r²SCAN+rVV10//rev-vdW-DF2 run on reaction Al(N(CH3)2)2(dmap)* → Al(N(CH3)2)(dmap)* + N(CH3)2* on Al-terminated Ni2Al3(10-11), dmap: 1-dimethylamino-2-propoxide (remark: this method puts whole depositions too far uphill) finished: reaction energy (each species adsorbed separately) = -0.49 eV
RPBE//rev-vdW-DF2 run on the reaction SiH2Cl2* → SiHCl2* + H* on Si-terminated tetragonal WSi2(112) precovered with 14.5 Si per nm², 1.24 nm² cell (remark: not checked against measurements; the surface itself rearranges; the layer rearranges into a lower form than its reference; an adsorbed state may be short-lived; the search may have missed a lower arrangement of the layer) finished: reaction energy (each species adsorbed separately) = -1.03 eV
optB88-vdW//rev-vdW-DF2 run on surface reaction Mo(NH3)P(PF3)4(ads) → Mo(NH3)(PF3)4(ads) + P(ads) on the Mo/N-terminated (001) plane of β-Mo2N (remark: this method puts whole depositions too far uphill) finished: reaction energy (each species adsorbed separately) = -0.14 eV
optB88-vdW//rev-vdW-DF2 run on decomposition of CHCCHCC* to CCCHCC* + H* over Al/Co-terminated CoAl(110) in the presence of preadsorbed atomic oxygen (4.4 atoms/nm²), slab cell with a surface area of 0.91 nm² (remark: not checked against measurements; the layer rearranges into a lower form than its reference) finished: reaction energy (each species adsorbed separately) = -0.31 eV
r²SCAN on r²SCAN+rVV10 geometries run on amorphous phase of Si2N2O, reaction Si-O + CH3OH → Si-OCH3 + H-O of one molecule with one Si-O bond, lowest value found among bonds of this type (remark: the same calculation in r2SCAN+rVV10 missed its lab check on reaction energies; a learned potential made the glass; the attacked bond doesn't fully break) finished: reaction energy (from the free gas and the empty glass, negative if favourable) = -0.18 eV
r²SCAN+rVV10//rev-vdW-DF2 run on AlHF* → AlH* + F* over the clean Al-terminated D023-ZrAl3(110) surface (remark: this method puts whole depositions too far uphill) finished: reaction energy (each species adsorbed separately) = 0.06 eV
r²SCAN on r²SCAN+rVV10 geometries run on amorphous phase of HfSiO4, reaction Si-O + CH3OH → Si-OCH3 + H-O of one molecule with one Si-O bond, lowest value found among bonds of this type (remark: the same calculation in r2SCAN+rVV10 missed its lab check on reaction energies; a learned potential made the glass; the search is unsure in glasses with a metal) finished: reaction energy (from the free gas and the empty glass, negative if favourable) = -0.59 eV
r²SCAN+rVV10 run on W(110), with half a layer of O in threefold hollows (2×1), reaction Si2Cl6 → SiCl3* + SiCl3* (dissociative adsorption; SiCl3 = trichlorosilyl), 1.13 nm² cell (remark: not checked against measurements) finished: reaction energy (from the separated reactants to the product) = -1.04 eV, reaction energy (from the separated reactants to the product, at the best site found) = -2.10 eV
optB88-vdW//rev-vdW-DF2 run on elementary step HCOOH* → HCO* + OH* over Ir(111) at an (EtCp) precoverage of 1.2 per nm², slab cell with a surface area of 1.61 nm² (remark: not checked against measurements) finished: reaction energy (each species adsorbed separately) = 0.02 eV
RPBE//rev-vdW-DF2 run on surface reaction SiHOC(CH3)(CHC(CH3)(O))_ads → acac_ads + SiH_ads on Pt(111), acac: acetylacetonate (remark: not checked against measurements) finished: reaction energy (each species adsorbed separately) = 0.66 eV
r²SCAN+rVV10 run on Ge(111) capped by a monolayer of F, one on each topmost Ge, etch step F(g) → F (on the site's own Ge), with none of the surface's bonds parted (the first reaction of F• near the Ge-Ge back bond of (*Ge)2GeF2; once the site has reacted with 1 F2), 1.25 nm² slab cell (remark: not checked against measurements; an adsorbed atom starts beneath the surface; its electronic state is in doubt) finished: reaction energy (from the separated reactants to the product) = -3.10 eV
r²SCAN+rVV10//rev-vdW-DF2 run on reaction Al(C2H5)2(dmap)* → Al(C2H5)2* + dmap* on Al/Cu-terminated η2-CuAl(001) (axes b < c < a), dmap: 1-dimethylamino-2-propoxide (remark: this method puts whole depositions too far uphill) finished: reaction energy (each species adsorbed separately) = 0.53 eV